Simulation summary

parallel bilayer of MoSe2 with its upper layer shifted 5/12 of the cell's long diagonal from AbA AbA stacking, at -2% biaxial strain, sites lettered from the bottom, anions in capitals, AbA BcB is at 1/3
functional: r2SCAN+rVV10
remark: not checked against measurements
energy relative to AbA BcB stacking: 7.70 meV per unit cell
vertical distance between the nearest atomic planes of adjacent layers: 3.348 Å
potential step ΔV (upper minus lower vacuum): -27.1 mV

an isolated pair of neutral Zr and Te atoms, lowest electronic state found, relative to the separate atoms
functional: scalar-relativistic CCSD(T)
remark: not checked against measurements
energy relative to the separated atoms at R = 0.9 Å: 385.2 eV
energy relative to the separated atoms at R = 1 Å: 253.3 eV
energy relative to the separated atoms at R = 1.1 Å: 171.2 eV
energy relative to the separated atoms at R = 1.2 Å: 117.1 eV
energy relative to the separated atoms at R = 1.3 Å: 79.98 eV
energy relative to the separated atoms at R = 1.5 Å: 36.87 eV

the aqueous cleavage of the Ge-Ge bond of GeH2(GeH3)-GeH3 (a cluster model of germanium) by OH⁻, 3 further explicit waters, etchant at 1 mol/L, direct path with no adduct
functional: r2SCAN-D4/SMD//B3LYP-D4
remark: this method missed its lab check; the vibrations don't confirm a saddle
free-energy barrier from the infinitely separated reactants to the first TS at 25 °C (Ge–O bond formation, Ge–Ge bond rupture and H transfer): 90.1 kJ/mol

Ge-doped tetragonal ZrO2 (P42/nmc) with 6.25% of the cation sites substituted, epitaxially strained to the (001) plane of the polar phase at 0% biaxial strain, in its own lowest-energy orientation, single Zr30Ge2O64 SQS
functional: r2SCAN+rVV10
⟨Z*⟩ of Ge: 3.96 e
⟨Z*⟩ of Zr: 5.39 e
⟨Z*⟩ of O: -2.65 e

SiO2 layer on the (110) surface of silicon, Si atom (bonded to 3 Si at 2.35 to 2.37 Å; 0.0 Å from the defect's centre; 0.6 Å into the Si from the interface) at a Si dangling bond (backed by three Si, a centre of the Pb family) (charge -1; 0.6 Å into the Si from the interface) in a stack
functional: r2SCAN ΔSCF on HSE06 geometries
remark: atoms' shifts narrowly missed their lab check; one small model of the interface; the frozen core made Si's shifts 12% too large in test molecules
ΔE_B(Si 2p) relative to the same atom in the defect-free system: -1.55 eV

Al0.83Sc0.17N in the NaCl (B1) structure containing 4.17% gadolinium on the metal sites, cell and ions relaxed to zero stress, single Al38Sc8Gd2N48 SQS cell
functional: r2SCAN+rVV10
mean net Bader charge of Al: 2.53 e
mean net Bader charge of Sc: 1.89 e
mean net Bader charge of Gd: 1.87 e
mean net Bader charge of N: -2.39 e

the reaction TaCl* + H* → Ta* + HCl* on Al-terminated Al3Ta(110)
functional: rev-vdW-DF2
remark: this method missed its lab check; a lower minimum lies just before the saddle; the top lies below the separated reactants or products
barrier height from the separately adsorbed reactants: 2.03 eV

zinc-blende gallium(III) arsenide (space group F-43m, No. 216), N substitutional on As complexed with H in an interstitial position, charge state +1, C_3v symmetry
functional: RPBE at r2SCAN's lattice
d(H–N) at the defect (64-atom host supercell, 1 k-point): 1.031 Å

rutile TiO2 with 1 Al for Ti and 1 interstitial H in 8 formula units, lowest arrangement found, (110) film clamped to the lattice of MoO2, space group P1, the ideal rutile cell's axes a ≤ b, single domain at 0 K and fixed strain
functional: LDA
remark: the same calculation in r2SCAN+rVV10 missed its lab check; undoped rutile TiO2 comes out much too soft
large-signal out-of-plane permittivity over ±1 MV/cm: 48.5
P_ind normal to the film (E = 1 MV/cm, stiffer sense): 4.02 μC/cm²
energy density ∫E dP on charging to 1 MV/cm in the stiffer of the two out-of-plane directions: 1.97 J/cm³

otherwise H-covered 4H-SiC(0001) with bilayer steps, reaction SiF4(g) → SiF3* + F* (dissociative adsorption; SiF3 goes to the C atom and F to the Si atom) at an atom of a step's edge and a top atom bonded to it (bare C and bare Si), 2.62 nm² cell
functional: ωB97M-V//r2SCAN+rVV10
remark: not checked against measurements
reactant adsorption energy (negative if bound): -0.41 eV
reaction energy with the separated reactants as the zero of energy, to the product: -2.76 eV

Y,Sc-codoped polar orthorhombic (Pca2_1) ZrO2 with Y on 3.12% and Sc on 3.12% of the cation sites and compensating vacancies on 1.56% of the O sites, mechanically free, single SQS configuration Zr30YScO63, uniform polarization flip, spacer layers turn polar and polar layers turn into spacers
functional: r2SCAN
remark: the same calculation in r2SCAN+rVV10 missed its lab check; real films switch at far lower fields
intrinsic coercive field from the maximum slope of the switching path, forward: 8.7 MV/cm
intrinsic coercive field from the maximum slope of the switching path, backward: 6.2 MV/cm

bilayer of a-Al2O3 on top of a-In3GaZn2O8, In atom (bonded to 5 O at 2.05 to 2.20 Å; 3.5 Å from the defect's centre; 6.6 Å into the amorphous In3GaZn2O8 from the interface) at an O vacancy with added 2 H (charge +4; 5.7 Å into the amorphous In3GaZn2O8 from the interface) in a stack
functional: PBEsol ΔSCF on HSE06 geometries
remark: atoms' shifts narrowly missed their lab check; one small model of the interface; includes a wider rearrangement of the stack; the passivant doesn't stay bonded at the defect; the defect has rebonded away from its first site
core-level shift (CLS) of In 3d from its mean binding energy inside the pristine (defect-free) amorphous In3GaZn2O8: 1.07 eV
In 3d initial-state shift with respect to the average binding energy in the interior of the amorphous In3GaZn2O8 without the defect: 1.08 eV
total minus initial-state In 3d BE shift, both measured from the mean line inside the amorphous In3GaZn2O8 with the defect absent: -0.01 eV